DFT results

compound  theory  remark  shortest bond between an Mo atom of the adsorbate and an Mo atom of the surface [angstrom]  shortest adsorbate-to-substrate F–Mo bond distance [angstrom]  shortest adsorbate-to-substrate O–Mo bond distance [angstrom]  longest Mo-F bond length in the adsorbate [angstrom]  longest Mo-O bond length in the adsorbate [angstrom]
MoO2F2 adsorbed on Mo(321)  rev-vdW-DF2  some starts fell apart, so it may be short-lived  2.59  2.14  1.98  2.06  2.11